First-principles data

crystal  method  minimum interfacial distance [Å]  interfacial dipole [eV]
tetragonal Y2BiO2(101) deposited on orthorhombic BaSi2O5(100)  r2SCAN+rVV10  2.40  1.62